Computed values

gas-phase dissociation SiH(OEt)⁻ → SiH + OEt⁻; ωB97M-V//ωB97X-D3(BJ) (remark: not checked against measurements); reaction energy for dissociation at 0 K: 3.37 eV
an isolated pair of neutral Nb and Hg atoms, lowest electronic state found, spin-unrestricted; scalar-relativistic MP2 (remark: unlike r2SCAN's); N$_α$ − N$_β$ at R = 0.9 Å: 1
electron-induced ion-pair dissociation of gaseous W(C$_2$H$_4$)(CO)$_5$ into C$_2$H$_4$⁺ and W(CO)$_5$⁻; r²SCAN-D4//ωB97X-D3(BJ) (remark: not checked against measurements); minimum energy thermochemically required for the reaction at 0 K: 9.22 eV
the reaction AlCl3* + ScBr3* → AlBrCl3* + ScBr2* on Al/Sc-terminated Al3Sc(111); r²SCAN+rVV10//rev-vdW-DF2 (remark: the same calculation in rev-vdW-DF2 missed its lab check; only an estimate, as no saddle converged; further bonds break past the saddle; the top lies below the separated reactants or products); activation barrier with respect to the separately adsorbed reactants: 0.63 eV
pristine m-HfO$_2$($\bar{1}$11), ordered monolayer of the thiol C10H5F17S (R-SH → RS* + H*, R = 1H,1H,2H,2H-perfluorodecyl, H* on a surface anion), molecules packed at 3.44 per nm², 3 to a cell; r²SCAN+rVV10 on rev-vdW-DF2 geometries (remark: this kind of calculation missed its lab check; such changes were mostly too negative; protons moved, so the layer isn't quite the equation's product); Φ$_{coated}$ − Φ$_{uncoated}$ (step in E$_{vac}$ at zero band bending): 0.10 eV
the aqueous conversion of [Fe(C6H5N3)(H2O)5]³⁺ (octahedral, sextet, ligand bound by 1 ring N, protonated at ring N) to [Fe(C6H5N3)(H2O)6]³⁺ (capped trigonal prismatic, sextet, ligand bound by 1 ring N, protonated at ring N), balanced by liquid water; ligand, in any protonation state: benzotriazole; r²SCAN-D4/SMD//B3LYP-D4 with no outer waters (remark: not checked against measurements); standard Gibbs free energy change at 25 °C: 32.8 kJ/mol
wurtzite aluminum nitride, interstitial Fe atom, dopant-favourable growth limit, μ_Fe − μ_Fe(elemental) = 0 eV; r²SCAN with HSE06 band edges (remark: a lower state may be missing; an unsure finite-size correction; not checked against measurements); formation energy at the VBM for charge state +3: 0.30 eV
bare Ru(0001), reaction Hf(NMe2)4 → C8H23HfN4* + H* (by C-H scission; Hf(NMe2)4 = tetrakis(dimethylamido)hafnium) at a full inhibitor layer of pyridine (bound by pyridine → pyridine*; 2.5 per nm²), 1.57 nm² cell; rev-vdW-DF2//r²SCAN+rVV10 (remark: not checked against measurements; an unconfirmed saddle; the inhibitors move aside, over an unknown barrier); E$_{TS}$ − E(separated reactants): 0.38 eV; activation barrier from the adsorbed state: 1.15 eV; E$_{TS}$(inhibited) − E$_{TS}$(uninhibited), each at its best site: 3.21 eV
amorphous InGaZnO_x (In/Ga/Zn molar ratio 5/1/6), O atom (neighbours Zn at 1.96 Å (which has 4 O), Zn at 2.13 Å (4 O), In at 2.17 Å (5 O), In at 2.30 Å (4 O); 2.91 Å from the defect) at an O vacancy holding one H (charge 0; as H on metal; the missing O was bonded to 2 In and 2 Zn; nearest metals In at 1.8 Å, In at 2.0 Å, In at 2.5 Å, Zn at 2.5 Å and Zn at 2.8 Å); LAK on r²SCAN geometries (remark: not checked against measurements; a learned potential made the glass; it may ionize in a larger cell; this form is never the stable one in HSE06); isotropic ¹⁷O hyperfine constant a$_{iso}$: -61.3 MHz; principal value of A(¹⁷O) with the smallest magnitude: -51.8 MHz; intermediate-magnitude principal value of the ¹⁷O hyperfine tensor: -52.2 MHz; ¹⁷O hyperfine principal value (largest in magnitude): -79.9 MHz
aqueous [V(OH)(H2O)5]⁺, octahedral, quartet; ωB97M-V/SMD//B3LYP-D4 with 12 explicit outer waters; mean total intrinsic atomic orbital (IAO) charge of the outer-shell waters: 0.18 e
bulk MgCl2 [R-3m], etch reaction MgCl2(s) + 2 CH4(g) → Mg(CH3)2(g) + 2 HCl(g); ωB97M-V//r²SCAN+rVV10 (remark: only r2SCAN+rVV10 has a lab check's verdict); overall ΔE per removed atom: 7.24 eV
bare Cu(111) surface, reaction [C4H9S]* + Hf(MeCp)2Me(OMe) → Me* + [C4H9S]Hf(MeCp)2(OMe)* (Hf(MeCp)2Me(OMe) = methoxo(methyl)bis(methylcyclopentadienyl)hafnium) at a full inhibitor layer of butanethiol (bound by BuSH → C4H9S* + ½ H2; 6.1 per nm²), surface cell area 1.48 nm²; rev-vdW-DF2//r²SCAN+rVV10 (remark: not checked against measurements; a higher saddle may lie on the way; an inhibitor lifts off the surface, over an unknown barrier; includes a rearrangement of the surface; the top may be a constrained point on the way into the layer); E$_{TS}$ − E(separated reactants): 1.83 eV
an isolated pair of neutral Ca and Zr atoms, lowest electronic state found, relative to the separate atoms; scalar-relativistic ωB97M-V (remark: not checked against measurements); V(r = 0.25 Å): 8557.5 eV; V(r = 0.3 Å): 5645.6 eV; V(r = 0.35 Å): 3932.8 eV; V(r = 0.4 Å): 2717.1 eV; V(r = 0.45 Å): 1934.0 eV; V(r = 0.5 Å): 1423.6 eV
a-InGaZnO$_4$ cooled at a rate of 270 × 10¹² K/s, interstitial H (charge 0; as H on metal; nearest metals Zn at 1.7 Å, Zn at 1.9 Å, In at 2.7 Å, Ga at 2.9 Å and Ga at 3.1 Å); DFT-r2SCAN (remark: not checked against measurements; a learned potential made the glass; the structure isn't a minimum in HSE06; this form is never the stable one in HSE06); In, Ga and H hyperfine-induced ESR width (SD of the full spectrum about its centre): 13.5 mT; rms width of the whole ESR spectrum from In, Ga and H hyperfine coupling with the dominant nucleus omitted: 7.3 mT; participation ratio P of the spin distribution (~170-atom cell, whole cell = 1): 0.066
amorphous Si3N4 with 4.3 NH2 and 4.3 NH per nm², reaction N-H* + hexyne → N-(hexyne·H)* (hexyne = 3-hexyne), 1.16 nm² cell, gas at 10 Pa; transition-state theory on r²SCAN+rVV10 (remark: this method missed its lab check on sticking probabilities; its edge-sharing tetrahedra may be unusually reactive; one patch of a glass that a learned potential made; the slab has a lower form); Arrhenius parameter E$_a$ for the rate constant from the adsorbed state at 250 °C: 1.87 eV; log10 of the frequency factor for reaction of the adsorbed molecule in s⁻¹ at 250 °C: 11.1; log10[k(250 °C)/s⁻¹] for the adsorbed precursor state reacting: -6.9; log10 of the backward rate constant (s⁻¹) at 250 °C: -12.2; log10 of the reaction probability per surface collision at 250 °C: -17.7
zirconium mononitride [Fm$\bar{3}$m, #225], unsupported 1.19-nm-thick nanosheet with (111) faces, made, 9 atomic layers, Zr-terminated on both sides, T = 300 K, transport along [10$\bar{1}$]; DFT-r2SCAN (remark: not checked against measurements; magnetic here, unlike the bulk, perhaps spuriously); width-normalized ballistic conductance at ΔE$_F$ = -0.2 eV: 9.84 G₀/nm; width-normalized ballistic conductance at ΔE$_F$ = -0.1 eV: 9.32 G₀/nm; width-normalized ballistic conductance at ΔE$_F$ = +0.1 eV: 8.58 G₀/nm; width-normalized ballistic conductance at ΔE$_F$ = +0.2 eV: 9.40 G₀/nm
cubic zinc-blende Ga$_{0.75}$Sc$_{0.25}$N with 16.7% of the cations substituted by B, cell and ions relaxed to zero stress, single Ga$_{28}$Sc$_{12}$B$_8$N$_{48}$ SQS cell; DFT (LDA) (remark: not checked against measurements); energy relative to the wurtzite-type (B4) structure: 33.9 meV per formula unit
antipolar orthorhombic (Pbca) Hf0.5Zr0.5O2 with La on 12.5% of the cation sites, Si on 6.25% of the cation sites and compensating vacancies on 3.12% of the O sites, stress-free, one quasi-random Hf13Zr13La4Si2O62 cell; HSE06 on r²SCAN+rVV10 geometries (remark: not checked against measurements); relative energy with respect to the ferroelectric Pca2_1 phase: 6.3 meV per formula unit
fluorinated monoclinic ZrO2(-111), with 18.0 F per nm², etch step *ZrF5 + *O + HF(g) + H2O(g) → *ZrF5-F + *O-H + H2O(g) (HF splitting its H-F bond over ZrF5 and O, with H2O as the proton's relay), 1.33 nm² cell; r²SCAN+rVV10 (remark: other bonds change too; the saddle covers only a later part of the step; the saddle may be that of another motion; the surface is metastable, as it has a lower form); Bader charge on the reacting Zr atom in the transition state: 2.79 e; Bader charge on the reacting F atom in the transition state: -0.67 e
antiparallel bilayer of HfSe2 on ZrSe2 midway between AbC AcB and AbC BaC stacking, stacking order: bottom → top, anions: uppercase, in-plane lattices: strained to match; optB86b-vdW (remark: not checked against measurements); electrostatic potential offset between vacuum plateaus (top minus bottom): 39.5 mV
Si(100)-(2×1):H surface (initially one H per dimer atom) with HCl added at a coverage of 1.7 nm⁻², recoil ejection of Cl from the surface, single trajectory, topmost Cl bonded to 1 surface Si atom and given 4.899 eV of kinetic energy along the outward normal, 1.18 nm² supercell, T = 0 K; r²SCAN molecular dynamics; normal component of the Cl kinetic energy after 10.28 fs: 3.96 eV; normal component of the Cl kinetic energy after 22.79 fs: 2.65 eV; normal component of the Cl kinetic energy after 38.19 fs: 1.61 eV; normal component of the Cl kinetic energy after 55.79 fs: 0.98 eV; normal component of the Cl kinetic energy after 79.99 fs: 0.65 eV; normal component of the Cl kinetic energy after 108.59 fs: 0.52 eV
a free-standing (100) film of 6 cation layers cut from polar orthorhombic (Pca21) Hf0.5Zr0.5O2, polar axis c, Hf and Zr in alternate planes, 1×2 cell, bare, doped with 1 Ti for Hf per 51 Å² cell, dopants in the middle layers; r²SCAN+rVV10 (remark: not checked against measurements; the doped film is only metastable); mean effective co-ordination number of titanium: 4.4; mean distance from Ti to its bonded neighbours: 1.891 Å; mean net atomic charge of Ti from Bader analysis: 2.30 e; average change in the vectors between bonded atoms far from any dopant: 0.14 Å
reaction CoCp2* + O* → Co(cyclo[CCHCHCHCH])(Cp)* + OH* on Co(0001); optB88-vdW//rev-vdW-DF2 (remark: this method puts whole depositions too far uphill); reaction energy with each species adsorbed separately: -1.15 eV
Sn adatom on free-standing O-doped 1H-MoS$_2$ monolayer (one upper-face S replaced by O), adatom arriving from the upper side, at its relaxed position; r²SCAN+rVV10; Bader charge on the Sn atom: 0.59 e; Hirshfeld magnetic moment of Sn: 1.04 μB; total spin magnetic moment: 2 μB; d$_{min}$(Sn–O): 2.19 Å
magnesia [Fm$\bar{3}$m, #225], (111)[$\bar{1}$$\bar{1}$2] shear loading, all other σ$_{ij}$ = 0; DFT-r2SCAN; interatomic distance of the most elongated Mg-O neighbor pair at 0% applied shear strain: 2.098 Å; interatomic distance of the most elongated Mg-O neighbor pair at 1.4% applied shear strain: 2.113 Å; interatomic distance of the most elongated Mg-O neighbor pair at 3.5% applied shear strain: 2.138 Å; interatomic distance of the most elongated Mg-O neighbor pair at 7% applied shear strain: 2.181 Å; interatomic distance of the most elongated Mg-O neighbor pair at 10.5% applied shear strain: 2.227 Å; interatomic distance of the most elongated Mg-O neighbor pair at 14% applied shear strain: 2.276 Å
anatase TiO2 with 1 Ba for Ti and 1 O vacancy in 12 formula units, lowest arrangement found, stress-free, space group P1, the ideal anatase cell's axes a ≤ b, single domain at 0 K and fixed strain; DFT-PBEsol (remark: the same calculation in r2SCAN+rVV10 missed its lab check; the anatase cell is partly reconstructed); relative permittivity ε$_r$ in the b direction from the D–E chord between ±1 MV/cm: 45.9; induced polarization along b at 1 MV/cm (stiffer sense): 3.82 μC cm⁻²; W$_{st}$ (1 MV/cm, E ∥ b, stiffer sense): 1.88 J/cm³; change in polarization on applying 1 MV/cm along the softer of the ±b directions: 4.13 μC cm⁻²; ESD at 1 MV/cm along b (softer bias polarity): 2.09 J/cm³
amorphous Ga-Zn-O with Ga:Zn = 1:5, O atom (neighbours Ga at 1.83 Å (which has 3 O), Zn at 1.99 Å (4 O), Zn at 2.17 Å (5 O), Zn at 2.29 Å (5 O); 2.86 Å from the defect) at an O vacancy (charge +1; the missing O was bonded to 1 Ga and 3 Zn; nearest metals Ga at 1.5 Å, Zn at 1.9 Å, Zn at 2.2 Å, Zn at 2.3 Å and Zn at 3.4 Å); HSE06 on r²SCAN geometries (remark: not checked against measurements; a learned potential made the glass; this form is never the stable one in HSE06); isotropic ¹⁷O hyperfine constant a$_{iso}$: -34.5 MHz; principal value of A(¹⁷O) with the smallest magnitude: -20.5 MHz; intermediate-magnitude principal value of the ¹⁷O hyperfine tensor: -21.0 MHz; ¹⁷O hyperfine principal value (largest in magnitude): -62.1 MHz
solid Zr(C11H19O4)2(OtBu)2 (C11H19O4 has SMILES CC(C)(C)OC(=O)C=C([O-])OC(C)(C)C), molecular crystal, space group P-1, 4 formula units per primitive cell, an ordered model of a disordered crystal; rev-vdW-DF2 (remark: this method missed its lab check on differences between like compounds; this functional's sublimation energies depend on the pseudopotentials); electronic energy change on sublimation (no vibrational terms): 158.5 kJ/mol; approximate solid-to-gas enthalpy change at 298 K (static energy change − 2RT): 153.5 kJ/mol; E(unrelaxed isolated molecule) − E(crystal per molecule): 166.4 kJ/mol; intramolecular energy change on going from the crystal conformation to the relaxed gas-phase conformation: -7.9 kJ/mol
amorphous SiO$_2$ with 4.1 OH/nm², (benzene)(1,3-cyclohexadiene)ruthenium adsorbed, cell footprint 1.45 nm², gas pressure set to 10 Pa; transition-state theory on HSE06-D3(BJ)//r²SCAN+rVV10 (remark: not checked against measurements; one patch of a glass that a learned potential made; the slab has a lower form); log₁₀ of the equilibrium fractional surface coverage of the undissociated molecule at 250 °C, reactions excluded: -3.5
amorphous In-Ga-O with In:Ga = 3:1, In atom (bonded to 6 O; 2.74 Å from the defect) at interstitial H (charge -1; as a hydroxyl; nearest metals Ga at 2.5 Å, Ga at 2.5 Å, In at 2.5 Å, In at 2.6 Å and In at 2.7 Å); DFT-r2SCAN (remark: such values missed their lab check, which had only other elements; a learned potential made the glass; metals trap two of the electrons, and in HSE06 such forms are almost never as stable as charge +1; the sign means little, as η is near 1); ¹¹⁵In nuclear quadrupole coupling constant (C_Q): 246 MHz; asymmetry parameter of the nuclear quadrupole interaction: 0.90
organosilicate glass (SiCOH) with two methyl groups to three Si (modelled as Si27C18O45H54), one HF molecule, at one cell's lowest site, centred 2.12 Å from the nearest atom of the undisturbed glass, closest contact H to O 1.59 Å; r²SCAN+rVV10 (remark: not checked against measurements; the glass is a bond-switching model); gas insertion energy E$_{ins}$ (w.r.t. the free gas, negative for binding): -0.53 eV; ΔZPE of dissolution: 0.08 eV
polar o-phase (Pca21) ZrO$_2$ containing uncompensated O vacancies at a site concentration of 1.56%, film orientation: (111), biaxial strain: 0%, cell: Zr$_{32}$O$_{63}$; r²SCAN+rVV10; Born effective charge Z* of Zr (average): 5.34 e; Born effective charge Z* of O (average): -2.71 e